According to HSE, Sn substituting for Bi (12-fold site) in Ba5Bi2O2 [P4/mmm] (1 in 8) has a total spin moment per cell of 1 Bohr magnetons and a maximum atom-resolved spin moment of 0.425 Bohr magnetons. According to r²SCAN, O substituting for N (site 2 of 3) in Nb2MoN3 [P-6m2] (1 in 24) has an a-axis lattice constant of 2.949 angstrom, a length of lattice vector c of 16.68 angstrom, an average distance from the dopant site to its 6 nearest neighbors of 2.238 angstrom and a ΔV_atom/V_atom of 0.187 %. According to MACE-MPA-0 (machine-learned potential), the (100) surface of YBiSe [P4/nmm] (8.4 Å film) has a specific surface energy of 0.34 J/m². According to r2SCAN+D3(BJ), Nb substituting for Zr (site 1 of 2) in HfZrSe2Te2 [P3m1] (1 in 6) has an a-axis lattice constant of 3.839 angstrom, a length of lattice vector c of 26.02 angstrom, an average distance from the dopant site to its 6 nearest neighbors of 2.736 angstrom and a ΔV_atom/V_atom of -1.502 %. According to HSE, Br4Cs5H(110) [I4/mmm] (t_film = 10.7 Å) has a calculated E_g of 3.38 eV. According to SCAN+rVV10, MgSnSr [Pnma] (remark: doubtful: it includes the strain energy of another functional's geometry) has a ΔE_f of -0.66 eV/atom. At the GGA-PBEsol level, Rh incorporated on the Ni sublattice (Rh_Ni) in Ni2GeO4 (nickel germanate) [Fd-3m] (1 out of 8) shows a substitutional energy of 1.29 eV. According to PBEsol+DMFT, a (100) film of Co2N (about 8 Å thick, with Zn for the outermost Co) has a highest long-lived on-site d-electron moment in the paramagnetic (PM) phase of 0.326 Bohr magnetons, a largest equal-time local magnetic moment of any d shell of 1.563 Bohr magnetons and a ratio of the quasiparticle effective mass to the band mass of 1.553. At the rev-vdW-DF2 level, a (101) film of Y5RuAg4 (about 10 Å thick (on the ordered crystal's own axes), with Zn for the outermost Ag) shows a work function φ of 3.60 eV. At the HSE06@PBE level, a (11-20) slab of Li2S (lithium sulfide) [P63/mmc] (t_film = 3.9 Å) shows a calculated E_g of 3.88 eV. At the GGA-PBEsol level, Pt incorporated on the Cu sublattice (Pt_Cu) (4-fold site) in Ba2Cu3MgSb4 [C222] (1 out of 9) shows a DOS near E_F (about ±0.4 eV) of 0.240 states/eV per atom. At the r²SCAN level, BeN2OSr3(110) [P4/mmm] (t_film = 13.2 Å) shows an electron affinity of 1.59 eV. At the GGA-PBEsol level, Ti incorporated on the Hf sublattice (Ti_Hf) (next to 6 N) in CHf2N3Nb2 [P4/mmm] (1 out of 8) shows a DOS near E_F (about ±0.4 eV) of 0.402 states/eV per atom. According to HSE, Na2MoCl5F [Cm] has a net magnetic moment μ of 0.22 Bohr magnetons per atom. According to r²SCAN, Mo incorporated on the Ge sublattice (Mo_Ge) in Fe3Ge [Pm-3m] (1 out of 8) (remark: doubtful: the k-mesh, or the interpolation on it, may be too coarse) has a total spin moment per cell of 60.5 Bohr magnetons. According to HSE, Cl incorporated on the O sublattice (Cl_O) in BaCF2MnO3 [P63/m] (1 out of 18) has a substitutional energy of 4.78 eV. At the DFT-LDA level, the neutral Rb vacancy (V_Rb) (7-fold site) in P2Rb2Se6Zn [P-1] (supercell size: 44 atoms) shows a calculated largest spacing between adjacent energy levels near the Fermi level of 1.585 eV and a calculated highest occupied to lowest unoccupied eigenvalue gap of 0.000 eV. According to GGA-PBEsol, Mn incorporated on the Ir sublattice (Mn_Ir) in Ga4IrRu2Sr [R-3m] (1 out of 4) (remark: doubtful) has a substitutional energy of 0.64 eV. According to HSE, S incorporated on the P sublattice (S_P) in NiAs-type aluminum phosphide (1 out of 24) (remark: doubtful: it includes the strain energy of another functional's geometry) has a substitutional energy of -1.35 eV. According to HSE, the neutral O self-interstitial (O_i) in MoO6Rh2 [P42/mnm] (36-site supercell, all Δμ = 0 relative to the elemental phases) (remark: doubtful: it includes the strain energy of another functional's geometry) has a ΔE_f of 2.69 eV. At the HSE level, In3Yb(111) [Pm-3m] (t_film = 10.5 Å) (remark: doubtful: it includes the strain energy of another functional's geometry) shows a specific surface energy of 0.66 J/m². At the r²SCAN level, Rh incorporated on the Zr sublattice (Rh_Zr) in Zr2Si (dizirconium silicide) [I4/mcm] (1 out of 16) shows a substitutional energy of 0.88 eV. At the r2SCAN+D3(BJ) level, Nb2Se6W [C2/m] shows a ΔE_f of -0.79 eV/atom. According to GGA-PBEsol, AlAs2Ga3Sb2(010) [Cm] (t_film = 4.2 Å) has an electron affinity of 3.77 eV. According to TASK, the neutral P vacancy (V_P) (next to 3 Ga and 1 In) in As3Ga5InP3 [Pmm2] (supercell size: 24 atoms) (remark: doubtful) has a total spin moment per cell of 0.444 Bohr magnetons and a maximum atom-resolved spin moment of 0.081 Bohr magnetons. At the HSE12s level, AsGd6O8 [Cm] (closely spaced impurity pair) shows a calculated largest spacing between adjacent energy levels near the Fermi level of 2.639 eV, a calculated highest occupied to lowest unoccupied eigenvalue gap of 2.639 eV, a total spin moment per cell of 84 Bohr magnetons and a maximum atom-resolved spin moment of 6.968 Bohr magnetons. According to HSE, CdPb2SnTe4(11-20) [R3m] (t_film = 4.5 Å) has an electron affinity of 3.64 eV. At the GGA-PBEsol level, Nb2O6Sc(010) [P21/c] (t_film = 7.1 Å) shows a DOS near E_F (about ±0.2 eV) of 0.181 states/eV per atom. At the r²SCAN level, the neutral In vacancy (V_In) (site 2 of 2) in CaGaIn6 [P4/mmm] (32-site supercell, all Δμ = 0 relative to the elemental phases) shows a ΔE_f of 0.59 eV. At the WC level, Cu2SnSr(11-20) [R-3m] (t_film = 8.9 Å) shows a work function φ of 3.66 eV. According to r²SCAN, a neutral Fe-on-P antisite in ScFe2CP [Cmcm] (30-atom cell) has an average outward displacement of the defect's nearest neighbors of -0.011 angstrom and a greatest distance moved by any host atom of 0.055 angstrom. According to HISS, Pt16Sn2W9 [Immm] (closely spaced impurity pair) has a DOS near E_F (about ±0.4 eV) of 0.396 states/eV per atom.